Computed values

Co_Ti at the coherent C54-TiSi2(001)/O-terminated SiO2(0001) (α-quartz) interface, most favourable site, one solute atom every 0.59 nm², surface cells coinciding 1:1, rotation angle 0.1°, SiO2 strained -2.9%/-3.4%, a-shortest, c-longest axis setting by r²SCAN (remark: an idealized interface, with no sites tried inside the SiO2) → solute-to-nearest-Si distance for the Co solute 2.24 angstrom, solute-to-nearest-Ti distance for the Co solute 2.92 angstrom, solute-to-nearest-O distance for the Co solute 2.94 angstrom, Bader charge of solute Co -0.46 e, Hirshfeld-projected local moment on the Co impurity atom 0.00 μB, Voronoi volume V_V of solute Co 13.0 Å3
SiHCl3(ads) → SiCl3(ads) + H(ads) on the Cu(111) surface by harmonic transition-state theory on RPBE//rev-vdW-DF2 → common logarithm of the rate constant of the back reaction in s⁻¹ per site, at 300 °C and unit coverages 6.1, log10 of the reactive sticking probability at 300 °C -10.8
reduction of aqueous [WO2F(OH)(H2O)2] by one electron and one H⁺ to give [WOF(OH)2(H2O)2] by r2SCAN-D4/SMD//B3LYP-D4 with no outer waters (remark: the same calculation in ωB97M-V/SMD missed its lab check; the method's mean absolute error on like measurements is 0.26 V) → E° vs SHE -0.84 V
reaction Al(N(CH3)2)I2* → Al(N(CH3)2)I* + I* on Al/Cu-terminated η2-CuAl(001) (axes b < c < a) by r2SCAN+rVV10//rev-vdW-DF2 (remark: this method puts whole depositions too far uphill) → energy of reaction with all species adsorbed separately -0.06 eV
interstitial H near the interfaces of the Si(001)/SiO2/ZrO2 stack, 0.7 Å on the SiO2 side of interface 2, the first interface of SiO2 with ZrO2, bonds to 1 O (q = +1), to 2 Zr (q = -1) by HSE (remark: one site in one model) → total spin moment in charge state +1 0.00 μB, shortest bond length of the H atom, to O, charge state +1 0.967 angstrom, IAO charge of the H atom, charge state +1 0.42 e
Ni in Fm-3m, free-standing 0.47 nm diameter [111] nanowire, 10 atoms per repeat by RPBE on rescaled PBEsol geometries (remark: this method missed its lab check on elements' work functions) → work function 4.21 eV
gas-phase abstraction Rh(EtCp)(cod) + OH → Rh(cyclo[CH2CH2CHCHCH2CHCHCH])(EtCp) + H2O, cod: 1,5-cyclooctadiene by ωB97M-V//ωB97X-D3(BJ) (remark: this method missed its lab check on transition metals' reaction enthalpies) → enthalpy change from reactants to products at 298 K -120.4 kJ mol⁻¹, Gibbs free energy of the products relative to the reactants at 100 °C and 1 bar -127.4 kJ mol⁻¹, Gibbs free energy of the products relative to the reactants at 200 °C and 1 bar -129.4 kJ mol⁻¹, Gibbs free energy of the products relative to the reactants at 300 °C and 1 bar -131.5 kJ mol⁻¹, Gibbs free energy of the products relative to the reactants at 400 °C and 1 bar -133.6 kJ mol⁻¹
OH-terminated amorphous InGaZnO4 (6.9 OH nm⁻²), C atom (in C8H20N2OTa; bonded to 3 H and C; one of 5 alike) of the adsorbed product of the step O-Ta(NtBu)(NEt2)2* + H2O → O-Ta(NtBu)(NEt2)(OH)* + HNEt2 (earlier: Ta(NtBu)(NEt2)3 binds at O-H and loses NEt2 as HNEt2), surface concentration Γ = 0.86 nm⁻² by HSE06 ΔSCF on r2SCAN+rVV10 geometries (remark: not checked against measurements; one small patch, and a learned potential made the glass; the surface is metastable, as it has a lower form; the product may have lower forms) → core-level C 1s binding-energy shift (relative to C bonded to 3 H and C in gaseous Ta(NtBu)(NEt2)3, C-C 1.53 Å) -0.63 eV
CHF3/Si(111):CH3, with each top-layer Si bonded to a single CH3, non-dissociative adsorption, θ = 0.87 nm⁻² by ωB97M-V//r2SCAN+rVV10 (remark: not checked against measurements) → adsorption energy (negative if bound) -0.17 eV
InAl7N8 in Cm, monoclinic, substitutional Sr impurity at the In site, alloy with ordered site occupancies by DD-RSH-CAM (remark: a charge may not be stable; this method missed its lab check on levels) → PL FWHM (300 K, electron capture, initial charge 0) 0.63 eV
titanium trialuminide in I4/mmm, tetragonal, substitutional Nb impurity at the Ti site, chemical-potential range limited by precipitation of the pure elements or by vacancies forming spontaneously, without other compounds as competing phases by PBEsol on r2SCAN geometries (remark: not checked against measurements) → solution energy of Nb under Ti-rich conditions, relative to bulk Nb -0.09 eV, solution energy of Nb under Al-rich conditions, relative to bulk Nb -1.71 eV
reaction of H3O⁺(aq) with the low-k SiOCH model cluster Si(OH)3-CH3 that hydrolyzes the Si–C bond, 1 further explicit water, etchant at 1 mol/L, an alternative to the lowest path found, direct path with no adduct by r2SCAN-D4/SMD//B3LYP-D4 (remark: this method missed its lab check; with so few waters the barrier may be far off) → largest free energy barrier at 25 °C measured from the reactants or any preceding minimum 158.8 kJ mol⁻¹
cubic yttrium oxide in Ia-3, cubic, substitutional Ge impurity at the Y site, Y site, CN = 6 (O), d_avg = 2.28 Å, M = 0 μB (q = -1), 1 μB (q = -2), metastable at q = -1 by HSE (remark: one vibration describes it poorly; from an extrapolated curve; such barriers missed their lab check, and real ones can be far lower) → Marcus-theory energy barrier to electron capture, initial charge -1 0.12 eV
the reaction Hf(N(CH3)2)4(NH2)* → Hf(HN(CH3)2)(N(CH3)2)3(NH)* on Hf/N-terminated HfN(100) by RPBE//rev-vdW-DF2 → forward activation barrier from the adsorbed reactant 1.23 eV
N_O + H near the interface of amorphous Al2O3 on amorphous InGaZnO4, 6.5 angstroms inside the InGaZnO4 (amorphous) from interface 1 by HISS (remark: one site in one model; the glass itself may hold the carrier; the passivant doesn't stay bonded at the defect; includes a wider rearrangement of the stack; an unsure charge correction; its depth differs with its charge; the same calculation in HSE06 missed its lab check) → E(+6/+3) − E_V, with E_V of amorphous InGaZnO4 2.57 eV
aluminum nitride in P63mc, hexagonal, cleavage fracture on (0001) planes, wurtzite, asymmetric cut between planes 1.90 Å apart, Al outermost on one half, N on the other by r2SCAN+rVV10 on r2SCAN geometries (remark: not checked against measurements; may depend on the slab's thickness) → relaxed work of separation W_sep in the 1×1 surface cell (both surfaces combined) 7.84 J m⁻², unrelaxed cleavage energy (total for both faces) 8.34 J m⁻²
HZO in Pc, monoclinic, N–Ga complex (N_O–Ga_Hf), polar orthorhombic phase, Hf and Zr in alternate (001) planes, charge -1, spin 1/2, on the O site with 2 Hf and 1 Zr at a mean 2.11 Å, about C1 symmetry, nucleus: Zr with 6 O at 2.02 to 2.31 Å and 1 N at 2.25 Å, 2.25 Å from the atom with the most spin by HSE (remark: this charge is never the stable one) → C_Q(⁹¹Zr) 24.1 MHz, quadrupolar asymmetry parameter η_Q 0.63, net unpaired spin inside the atomic Voronoi polyhedron -0.006 electrons, s-projected spin magnetization within the atom's PAW sphere -0.003 electrons, d-projected spin magnetization within the atom's PAW sphere -0.007 electrons, f-electron spin density integrated over the atomic PAW sphere 0.001 electrons
SiCl3OCH(CH3)2(ads) → SiCl2OCH(CH3)2(ads) + Cl(ads) on Ti5Si3(0001) with mixed Si/Ti termination by rev-vdW-DF2 (remark: not checked against measurements; the program warned about an electronic state) → energy of reaction with all species adsorbed separately -2.31 eV
a single F adatom on bare TaC(100) by RPBE (remark: not checked against measurements) → adsorption energy relative to the free atom (negative = bound) -5.087 eV
hydroxylated monoclinic HfO2(-111), with 2.3 terminal OH and 2.3 bridging OH per nm², C atom (bonded to 3 H and C; one of 2 alike) of intact adsorbed Hf(MeCp)2Me(OMe), coverage 0.76 per nm² by r2SCAN ΔSCF on r2SCAN+rVV10 geometries (remark: not checked against measurements) → initial-state part of the C 1s shift (relative to C bonded to 3 H and C in gaseous Hf(MeCp)2Me(OMe)) 0.40 eV
the gas-phase silylation MoH2(EtCp)2 + SiH4 → MoH(EtCp)2(SiH3) + H2 by r2SCAN-D4//ωB97X-D3(BJ) (remark: not checked against measurements) → enthalpic barrier at 298 K from infinitely separated reactants along the singlet reaction path 178.1 kJ mol⁻¹
AlN in the flat-layer P6_3/mmc-type hexagonal structure (planarity imposed), with Zn on 16.7% and Zr on 16.7% of cation sites, epitaxially strained to the (0001) plane of the wurtzite phase at +1% biaxial strain, single Al32Zn8Zr8N48 SQS by r2SCAN+rVV10 (remark: not checked against measurements) → cell parameter a 3.253 angstrom, unit-cell edge c 4.581 angstrom
β-silicon nitride, H–Mg complex (H_i–Mg_Si), total magnetic moment 1 μB for q = 0 and 0 μB for q = -1, metastable configuration at q = -1 by HISS (remark: such values missed their lab check) → PL FWHM (0 K, electron capture, initial charge 0) 0.71 eV
N at the Σ5 (310)[001] symmetric tilt grain boundary in bcc W, interstitial, 1.26 solute atoms per nm² by r2SCAN + Landauer transport (remark: this method missed its lab check on pure metals' clean boundaries; may not be converged) → segregation-induced change in GB specific resistance 0.1 fΩ m², specific resistance 1.23 fΩ m², mean reflection coefficient for electrons 51.8 %, area-normalized Landauer conductance 0.4197 ×10¹⁵ S/m²